- Sc₄IrCoPt₂ [R3̄m, #166]: MACE-MPA-0 (machine-learned potential) K_0 140 GPa
- Hg₃RbK₂Bi₂ [P3m1, #156]: DFT-r2SCAN ρ 6.713 g/cm^3, mean NN distance 3.242 Å, lattice parameter a 5.495 Å, unit-cell edge length c 11.20 Å, average of the 11 shortest interatomic distances from the Hg site 3.578 Å